We ran r²SCAN on Y4AlSe3 [Pm-3m] and found that its ε2^inter(3 eV) is 5.9 and its ε2^inter(5 eV) is 7.9.
We ran r²SCAN+U on copper manganite [Imma] and found that its 3d-projected electron count per Cu site in the occupied bands is 9.7, its EF-referenced center of mass of the occupied Cu 3d partial DOS is -1.68 eV, its 3d-projected electron count per Mn site in the occupied bands is 4.9, its EF-referenced center of mass of the occupied Mn 3d partial DOS is -4.94 eV, its 2p-projected electron count per O site in the occupied bands is 5.0 and its EF-referenced center of mass of the occupied O 2p partial DOS is -4.91 eV.
When Ru3ScZr2 [P4/mmm] is calculated with r²SCAN, the ε2^inter(0.5 eV) is 29, the ε2^inter(0.75 eV) is 18, the ε2^inter(1 eV) is 10, the ε2^inter(1.25 eV) is 18, the ε2^inter(1.5 eV) is 25 and the ε2^inter(2 eV) is 21.
We ran r²SCAN on CuNbO3 [P-1] and found that its non-SOC r2SCAN band gap is 1.35 eV. Measurements on CuNbO3 (monoclinic, C2/m) find a band gap of 2.0 eV.
We ran r²SCAN on Co4Fe3Mn [P4/mmm] and found that its maximum ρλ over the transport axes is 15.9 ×10⁻¹⁶ Ω m² and its charge-current spin polarization Pj is 93 %.
When Rh2ScSi2 [I4/mmm] is calculated with r²SCAN, the L* (CIELAB colour) is 80, the CIE 1976 a* coordinate is -4, the b* coordinate in CIELAB colour space is 15 and the CIELAB chroma C* is 15.
We ran r²SCAN on Mo3FePtN [P213] and found that its E_form is -0.33 eV per atom.
We ran r²SCAN on AgCaGa2 [Pnma] and found that its average partial charge on calcium by Bader partitioning is 1.36 e, its average partial charge on silver by Bader partitioning is -0.54 e and its average partial charge on gallium by Bader partitioning is -0.41 e.